DFT results

the gas-phase reaction PHMe2 → PMe2 + H / PBE0-D3(BJ) / length of the P-H bond to the dissociating ligand before dissociation: 1.421 Å / Σ(Wiberg-Mayer bond orders) to the leaving ligand: 0.96 / inverse compliance constant of the breaking bond: 324 N/m / total Bader charge of the departing ligand in the reactant complex: -0.54 e / electronic dissociation energy to frozen fragments: 342 kJ mol⁻¹